Calculated properties

Within r2SCAN, Mn3Cu (P4/nmm, no. 129) is found to have a B0 of 97 GPa.
full-Heusler Co2MnAl was studied in r2SCAN, where its B0 equals 197 GPa.
Within r2SCAN, Ti15Mn8Co8Ga (I4mm, no. 107) is found to have a B0 of 169 GPa.
Within r2SCAN, HgIn2GeAs4 (I-42m, no. 121) is found to have a B0 of 59 GPa.
YMn2B2 (I4/mmm, no. 139) was studied in r2SCAN, where its B0 equals 123 GPa.
Ti4Mn5Al (P4/m, no. 83) was studied in r2SCAN, where its B0 equals 59 GPa.
Ti3SiC (Cmcm, no. 63) was studied in r2SCAN, where its B0 equals 174 GPa.
Within r2SCAN+rVV10, SrSn2Sb2 (R-3m) is found to have a B0 of 41 GPa.
Within r2SCAN+rVV10, InSn3Sb (Imma) is found to have a B0 of 54 GPa.
KVO3 (Pbcm) was studied in r2SCAN, where its B0 equals 32 GPa. In the lab, it shows a bulk modulus of 84.7 GPa (single crystal, linear P-V fit, diamond-anvil single-crystal XRD).
Within r2SCAN, Ta6Mn23 (Fm-3m) is found to have a B0 of 112 GPa.
Within PBEsol, half-Heusler TiIrAs (F-43m) is found to have a B0 of 186 GPa.
Within r2SCAN, Li14MgF16 (I4/mmm, no. 139) is found to have a B0 of 72 GPa.
Within r2SCAN, Ba4Os3O12 (R-3m, no. 166) is found to have a B0 of 121 GPa.
Within r2SCAN+U, BeAl2VO6 (P21/c, no. 14) is found to have a B0 of 233 GPa.
WFeSi (F-43m) was studied in PBEsol, where its B0 equals 251 GPa.
Ba2HfO4 (I4/mmm, no. 139) was studied in r2SCAN, where its B0 equals 120 GPa.
Within r2SCAN+U, V3Si2O5(OH)4 (P31m, no. 157) is found to have a B0 of 64 GPa.
NbVO5 (P4/n, no. 85) was studied in r2SCAN, where its B0 equals 42 GPa.
Within r2SCAN, BaGe2 (P-3m1, no. 164) is found to have a B0 of 48 GPa.
Within r2SCAN+rVV10, FeRh7Bi16 (P1, no. 1) is found to have a B0 of 91 GPa.
Within r2SCAN, ZrTiVMnGe2 (Pmc21, no. 26) is found to have a B0 of 124 GPa.
Ba4MnFeNbSbO12 (P42mc, no. 105) was studied in r2SCAN, where its B0 equals 143 GPa.
Within r2SCAN, KBaNbMoO6 (P-43m, no. 215) is found to have a B0 of 183 GPa.